DFT results

Calculations on Ni on La's site in hexagonal La2O3 [P-3m1] (net spin 2 μB at charge -1 and 1 μB at charge -2, in a metastable form at charge -2) with HSE06 (remark: it has rearranged away from the named sites; one vibration describes it poorly; the host also self-traps holes; such values missed their lab check) yield an emission FWHM at 0 K for hole capture in charge state -2 of 0.39 eV.